Computed values

We ran HSE06 on a H interstitial defect in iodosyl sulfate (No. 15) and found that its (-/+) thermodynamic transition level above the valence band edge is 1.98 eV and its (-/+) thermodynamic transition level below the conduction band edge is 1.10 eV.

When a (110)-oriented AlCa3O surface (No. 221) (half a layer of Ca termination above CaAlO) is calculated with r²SCAN, the average surface stress (fxx + fyy)/2 (positive in tension) is 0.5 N/m.

We ran r²SCAN on a neutral missing Ni atom in NiCoSi (No. 62) (Ni-rich limit) and found that its formation energy is 1.36 eV.

We ran r2SCAN with HSE06 band edges on B on O's site in ZrO2 (P42/nmc) (remark: further charges may be stable) and found that its E_ZPL (hole capture, initial charge +2) is 4.58 eV, its reorganisation energy λ for hole capture by a centre of charge +2 is 1.24 eV, its mean phonon energy ħω for hole capture at q = +2 is 68 meV, its classical barrier height Eb for nonradiative h⁺ capture at q = +2 is 2.25 eV, its PL peak position for radiative hole capture by the +2 charge state is 3.34 eV and its PL FWHM (300 K, hole capture, initial charge +2) is 0.74 eV.